Simulation summary

Fe9Ni2Pt (P4/mmm), at 10 GPa
functional: MACE-MPA-0 (machine-learned potential)
average volume per atom: 11.4 Å3/atom

CaPbTi2O6 (P4mm)
functional: GLLB-SC
m_e*: 1.15 m_e